Calculated properties

We ran DFT-LDA on C22H12S4 (P-1) (pressure: 2 GPa) and found that its mean electron mass is 3.15 electron masses. When CsKI2O6 (Pm) (+1.5% (001) biaxial strain, out-of-plane dimension fixed) is calculated with DFT (PBEsol), the mean electron mass is 0.57 electron masses. We ran PBEsol+D3(BJ) on O (C2/m) (at 4.5 GPa) (remark: doubtful) and found that its mean electron mass is 1.23 electron masses. We ran DFT (PBEsol) on Pb4TaNbO9 (P3c1) and found that its mean electron mass is 0.78 electron masses. We ran r²SCAN+rVV10 on NiPtO4 (P-3m1) (-1% uniaxial strain along [0001]) and found that its mean electron mass is 1.21 electron masses. We ran DFT (PBEsol) on Ag3HfCl7 (Cm) (remark: doubtful) and found that its mean electron mass is 0.60 electron masses. When C5FeO5 (C2/c) (pressure: 2 GPa) is calculated with rVV10 (remark: doubtful: two programs disagree under rVV10), the mean electron mass is 4.40 electron masses. We ran vdW-DF3-opt1 on C28F14S2 (P-1) (remark: doubtful) and found that its mean electron mass is 6.89 electron masses. We ran DFT (PBEsol) on Na3MoO4 (I-42m) (remark: doubtful: the gap is so narrow that the bands may be inverted) and found that its mean electron mass is 1.80 electron masses. We ran DFT (r2SCAN) on BiSbOSe2 (Cmc2_1) and found that its mean electron mass is 0.44 electron masses. We ran rVV10 on C12H8AgN5O3 (C2) (pressure: 6 GPa) and found that its mean electron mass is 1.75 electron masses. We ran GLLB-SC on CaSnO3 (R-3) (-3% biaxial strain in the (0001) plane) and found that its mean electron mass is 0.46 electron masses. We ran DFT (r2SCAN) on KNaSrCaCl6 (R3) and found that its mean electron mass is 0.45 electron masses. When Sr3Sc2O6 (I4/mmm) (+6.75% shear strain between [100] and [001]) is calculated with DFT (r2SCAN), the mean electron mass is 1.32 electron masses. We ran DFT-LDA on MgAg2ZrSe4 (I-4) (+3.6% (001) biaxial strain, out-of-plane dimension fixed) and found that its mean electron mass is 0.70 electron masses. We ran TASK on CuGaSi2O6 (R3) (pressure: 20 GPa) and found that its mean electron mass is 0.45 electron masses. When K2CdTiO4 (I-4) (+1.12% shear, axes [001] and [110]) is calculated with DFT (r2SCAN), the mean electron mass is 0.69 electron masses. When KCuBi2O2Se2 (P-4m2) (in the unit cell of AgCuBi2O2Se2) is calculated with LAK, the mean electron mass is 0.25 electron masses. We ran r²SCAN+D3(BJ)-ATM on C6H2B2Cl2O4 (P-1) (pressure: 2 GPa) and found that its mean electron mass is 1.58 electron masses. When Ca3GeO5 (I4/mcm) is calculated with DFT (PBEsol), the mean electron mass is 0.42 electron masses. We ran DFT (PBEsol) on K2NaGeOF5 (I4mm) (under biaxial strain of +1.5% in the (110) plane) and found that its mean electron mass is 0.57 electron masses. When RbCdCl2Br (P4/mmm) (ε_[001] = +1%, uniaxial) is calculated with DFT (PBEsol), the mean electron mass is 0.21 electron masses. When a free-standing 2D crystal of PtO2 is calculated with DFT (PBEsol), the mean electron mass is 1.42 electron masses. When Cs2SrSnGeTe4 (Cm) is calculated with AM05, the mean electron mass is 0.31 electron masses.